Computed values

crystal, space group, system, method, remark, result
4H-SiC, P6_3mc, "Ti_i defect, 4H polytype, charge +2, spin 1, about C3v symmetry, nucleus: Si with 4 C at 1.78 to 2.05 Å and 1 Ti at 2.22 Å, 2.22 Å from the atom with the most spin, mean of 3 alike", PBEsol on HSE06 geometries, -, spin-up minus spin-down electron count in the atom's Voronoi cell 0.057 electrons
diamond cubic Si, -, "Ni_Si defect, charge -1, spin 1/2, about Cs symmetry, nucleus: Si with 1 Ni at 2.27 Å and 3 Si at 2.35 to 2.39 Å, 2.27 Å from the atom with the most spin, mean of 2 alike", DD-PBE0 on HSE06 geometries, not the lowest state that a search found; the ground state is unsure, spin-up minus spin-down electron count in the atom's Voronoi cell 0.117 electrons
α-quartz SiO2, -, "Cu_Si defect, charge 0, spin 3/2, about C2 symmetry, nucleus: Si with 4 O at 1.61 to 1.63 Å, 3.11 Å from the atom with the most spin, mean of 2 alike, the lower in isotropic coupling's size of 2 such", r²SCAN on HSE06 geometries, -, spin-up minus spin-down electron count in the atom's Voronoi cell 0.007 electrons
zincblende SiGe, -, "V_Ge-F_i complex, an ordered alloy, charge -1, spin 1, about Cs symmetry, nucleus: Ge with 3 Si at 2.39 to 2.42 Å, with the most spin, mean of 3 alike", PBEsol on HSE06 geometries, -, spin-up minus spin-down electron count in the atom's Voronoi cell 0.236 electrons
beta-Si3N4, P63/m, "O on N's site next to P on Si's site, charge -1, spin 1/2, on the N site with 3 Si at a mean 1.73 Å, about C1 symmetry, nucleus: P with 2 N at 1.74 to 1.76 Å, part of the defect and with the most spin", DD-PBE0 on HSE06 geometries, this charge is never the stable one, spin-up minus spin-down electron count in the atom's Voronoi cell 0.577 electrons
baddeleyite-type HfO2, -, "In_Hf defect, charge 0, spin 1/2, about C1 symmetry, nucleus: Hf with 7 O at 2.05 to 2.25 Å, 2.11 Å from the atom with the most spin", HSE06, "a lower, rearranged state exists", spin-up minus spin-down electron count in the atom's Voronoi cell -0.007 electrons; integrated p spin density inside the atomic PAW sphere -0.001 electrons; d-projected spin magnetization within the atom's PAW sphere -0.008 electrons
zinc-blende GaP, F-43m, "interstitial Ga, charge +2, spin 1/2, about Td symmetry, nucleus: P with 4 Ga at 2.35 to 2.36 Å, 9.74 Å from the atom with the most spin, mean of 12 alike", HSE06, -, spin-up minus spin-down electron count in the atom's Voronoi cell 0.003 electrons; integrated p spin density inside the atomic PAW sphere 0.002 electrons
rutile SnO2, P4_2/mnm, "Fe_Sn defect, charge +1, spin 3/2, about D2h symmetry, nucleus: Fe with 6 O at 1.90 to 1.93 Å, part of the defect and with the most spin", PBEsol on HSE06 geometries, the ground state is unsure, spin-up minus spin-down electron count in the atom's Voronoi cell 2.381 electrons
A-La2O3, -, "F_O defect, charge 0, spin 1/2, on the O site with 6 La at a mean 2.73 Å, about C3v symmetry, nucleus: F with 6 La at 2.79 to 2.84 Å and 6 O at 3.08 to 3.11 Å, part of the defect, 5.04 Å from the atom with the most spin", PBEsol on HSE06 geometries, this charge is never the stable one; the defect's images may have set the spin's place, spin-up minus spin-down electron count in the atom's Voronoi cell 0.018 electrons
cubic GaAs, -, "P_Ga defect, charge +1, spin 1/2, about C3v symmetry, nucleus: As with 4 Ga at 2.45 Å, 7.99 Å from the atom with the most spin, mean of 6 alike", r²SCAN on HSE06 geometries, -, spin-up minus spin-down electron count in the atom's Voronoi cell 0.003 electrons
InGaZnO4, P2/m, "Sn_In-V_In complex, Ga and Zn ordered in rows, charge -1, spin 1/2, on the In site with 6 O at a mean 2.19 Å and the In site with 6 O at a mean 2.19 Å, about C1 symmetry, nucleus: In with 6 O at 2.14 to 2.22 Å, 5.07 Å from the atom with the most spin", PBEsol on HSE06 geometries, -, spin-up minus spin-down electron count in the atom's Voronoi cell 0.000 electrons
diamond (C), -, "Cl_C defect, charge 0, spin 3/2, about C2v symmetry, nucleus: C with 4 C at 1.54 to 1.56 Å, 2.55 Å from the atom with the most spin, mean of 4 alike", r²SCAN on HSE06 geometries, the ground state is unsure, spin-up minus spin-down electron count in the atom's Voronoi cell 0.017 electrons
diamond-cubic Ge, Fd-3m, "Ge_i defect, at the measured lattice, charge +1, spin 1/2, about Cs symmetry, nucleus: Ge with 6 Ge at 2.47 to 2.88 Å, part of the defect, 2.49 Å from the atom with the most spin", HSE06, this charge is never the stable one, spin-up minus spin-down electron count in the atom's Voronoi cell 0.059 electrons; integrated p spin density inside the atomic PAW sphere 0.037 electrons; d-projected spin magnetization within the atom's PAW sphere 0.004 electrons
Si2N2O, Cmc2_1, "Fe_Si defect, charge -2, spin 2, about C1 symmetry, nucleus: Si with 3 N at 1.64 to 1.75 Å and 1 O at 1.65 Å, 2.97 Å from the atom with the most spin", PBEsol on HSE06 geometries, -, spin-up minus spin-down electron count in the atom's Voronoi cell 0.016 electrons
bixbyite In2O3, -, "Mn_In defect, charge +1, spin 3/2, on the In site with 6 O at a mean 2.18 Å, about S6 symmetry, nucleus: Mn with 6 O at 1.96 Å, part of the defect and with the most spin", HSE06, -, spin-up minus spin-down electron count in the atom's Voronoi cell 3.137 electrons; PAW-sphere s spin population of the atom 0.020 electrons; integrated p spin density inside the atomic PAW sphere 0.033 electrons; d-projected spin magnetization within the atom's PAW sphere 3.084 electrons
α-quartz GeO2, P3121, "B on Ge's site, charge 0, spin 1/2, about C1 symmetry, nucleus: Ge with 4 O at 1.73 to 1.78 Å, 1.78 Å from the atom with the most spin", PBEsol on HSE06 geometries, -, spin-up minus spin-down electron count in the atom's Voronoi cell -0.008 electrons